Simulation summary

formula  case  theory  remark  result
a free-standing (100) film of 6 cation layers cut from polar orthorhombic (Pca21) Hf0.5Zr0.5O2  polar axis c, Hf and Zr in alternate planes, with 1 H2O taken up on each face per 26 Å² cell  HSE06 on r²SCAN+rVV10 geometries  this method missed its lab check; sensitive to the arrangement of H; the k-mesh can miss a band edge  ionisation energy (from the bulk band edge, polarization's positive face) 7.84 eV; ionisation energy (from the bulk band edge, polarization's negative face) 8.05 eV
T-phase (P42/nmc) ZrO2 (001) film with 12 layers of metal ions and vacuum on both sides  indexed on a 3.6 × 3.6 × 5.2 Å cell, bare  r²SCAN+rVV10  the same calculation in HSE06 missed its lab check; the k-mesh can miss a band edge  ionisation energy (from the bulk band edge, mean of both faces) 8.17 eV
a free-standing (111) film of 5 cation layers cut from monoclinic (P21/c) HfO2  with 2 × (O replaced by NH) on each face per 49 Å² cell  one-shot HSE06 on r²SCAN+rVV10 orbitals and geometries  not checked against measurements; sensitive to the arrangement of H; the k-mesh can miss a band edge  ionisation energy (mean of both faces) 6.74 eV; electron affinity (mean of both faces) 1.26 eV; calculated band gap (counting any surface states) 5.47 eV